Q: What does r2SCAN+rVV10 give for Ba2IrGe [#160]?
A: The EFG Vzz (Ge) is 9.16 ×10²¹ V/m², the Ge quadrupolar asymmetry parameter ηQ is 0.00, the magnitude of the Ge quadrupole coupling constant is 43.4 MHz and the highest ν_NQR(Ge) is 7.23 MHz.

Task: estimate the r2SCAN+rVV10 result for ordered Cs0.5Rb0.5AuSe [#38].
Answer: EFG Vzz (Cs) -11.2 ×10²¹ V/m², Cs quadrupolar asymmetry parameter ηQ 0.74, magnitude of the Cs quadrupole coupling constant 0.931 MHz, highest ν_NQR(Cs) 0.188 MHz, EFG Vzz (Rb) -5.06 ×10²¹ V/m² and Rb quadrupolar asymmetry parameter ηQ 0.55

Task: estimate the r2SCAN+U result for CrTi2F9 [#5].
Answer: EFG Vzz (Cr) -1.42 ×10²¹ V/m², Cr quadrupolar asymmetry parameter ηQ 0.03, magnitude of the Cr quadrupole coupling constant 5.14 MHz, highest ν_NQR(Cr) 2.57 MHz, EFG Vzz (Ti) 7.00 ×10²¹ V/m² and Ti quadrupolar asymmetry parameter ηQ 0.26

Task: estimate the r2SCAN+rVV10 result for NaInPaBr6 [#163].
Answer: EFG Vzz (Na) 0.057 ×10²¹ V/m², Na quadrupolar asymmetry parameter ηQ 0.00, magnitude of the Na quadrupole coupling constant 0.144 MHz, highest ν_NQR(Na) 0.072 MHz, EFG Vzz (In) 0.43 ×10²¹ V/m² and In quadrupolar asymmetry parameter ηQ 0.00